First-principles data

According to MACE-MPA-0 (machine-learned potential), a neutral Ni-on-Ir antisite in IrCoNi2Al4 (R-3m) (32-atom cell, from the pure elements) has an E_form of 0.5 eV. According to PBEsol, neutral V_Ag in Ag₂Ca (Imma, no. 74) (24-atom supercell, Ag-rich conditions) has an E_form of 0.6 eV. According to r2SCAN+rVV10, a neutral Al vacancy (site 1 of 3) in In4GaAl3P8 (Pm) (32-atom cell, from the pure elements) has an E_form of 5.1 eV. At the HSE06 level, neutral V_Al in AlGa₃N₂As₂ (Pm, no. 6) (32-atom supercell, referenced to the pure elements) (remark: doubtful: it includes the strain energy of another functional's geometry) shows an E_form of 1.6 eV. At the PET-OMat-S (machine-learned potential) level, neutral V_Te (site 2 of 2) in Bi₃SnLa₈Te₄ (R3̄m, no. 166) (32-atom supercell, referenced to the pure elements) shows an E_form of 4.1 eV. At the HSE06 level, a neutral Co vacancy (next to 2 Co, 4 Fe, 4 Mn and 2 Ni) in Mn2Fe3Co2Ni3 (Pm) (30-atom cell, from the pure elements) (remark: doubtful: it includes the strain energy of another functional's geometry) shows an E_form of 0.1 eV. According to r2SCAN, a neutral Rh-on-In antisite in Rh2PtIn (P4/mmm) (32-atom cell, from the pure elements) has an E_form of 1.1 eV. According to OFR2, neutral V_Fe (13-fold site) in Fe₆Ge₂P (P6̄2m, no. 189) (27-atom supercell, referenced to the pure elements) (remark: doubtful: it includes the strain energy of another functional's geometry) has an E_form of 0.2 eV. According to PBEsol, neutral Hf_Zn in Zn₂Pt₉Hf (P4/mmm, no. 123) (24-atom supercell, referenced to the pure elements) has an E_form of -3.1 eV. According to HSE06, a neutral Co-on-Ge antisite in Y2Co3Ge (P63/mmc) (36-atom cell, from the pure elements) (remark: doubtful: it includes the strain energy of another functional's geometry) has an E_form of -10.5 eV. According to r2SCAN, neutral V_Mg (14-fold site) in CuAuRh₂Mg₄ (R3̄m, no. 166) (32-atom supercell, referenced to the pure elements) has an E_form of 2.5 eV. At the HSE06 level, neutral V_Pt in AgAuPt₂Sc₄ (R3̄m, no. 166) (32-atom supercell, referenced to the pure elements) (remark: doubtful: it includes the strain energy of another functional's geometry) shows an E_form of 3.3 eV.